compound  system  theory  remark  initial-state zinc 1s core-electron binding energy minus its mean value in the film without defects [eV]  Zn 1s binding energy shift without final-state effects, relative to the same atom in the absence of the defect [eV]
amorphous form of InGaZnO4  Zn atom (bonded to 5 O and 1 H; to 5 O without the defect; 1.84 Å from the defect) at an O vacancy holding two H (charge 0; as two H on metals; the missing O was bonded to 1 In and 2 Ga; nearest metals Ga at 2.0 Å, Ga at 2.0 Å, In at 2.4 Å, Zn at 2.9 Å and Zn at 3.0 Å)  r²SCAN  not checked against measurements; a learned potential made the glass; with the core hole its sign may differ  -0.07  0.09